Computed values

Crystal & Symmetry & System & Theory & Remark & Result \\
\hline
α-quartz SiO2(0001) with 9.7 F per nm², after replacing 2.1 O per nm² by 2 F each & - & 1.44 nm² cell & r2SCAN+rVV10 & - & highest occupied level of the slab's upper half (relative to vacuum) -9.61 eV; lowest unoccupied level of the slab's upper half (relative to vacuum) -2.06 eV \\
monoclinic HfO2 & P21/c & Ba on Hf's site next to a vacancy of O, on the O site with 3 Hf neighbours at a mean 2.08 Å, net spin 1 μB at charge +1 and 0 μB at charge 0 & DD-r2SCAN + one-dimensional multiphonon theory with HSE06 coupling & one charge is never the lowest (negative U); the host also self-traps holes; from an extrapolated curve; near or past the s-wave limit, so it only shows fast capture; such values missed their lab check badly, and real capture can be far faster & direct multiphonon capture cross-section at 300 K (hole capture at charge 0) 8.4e-14 cm² \\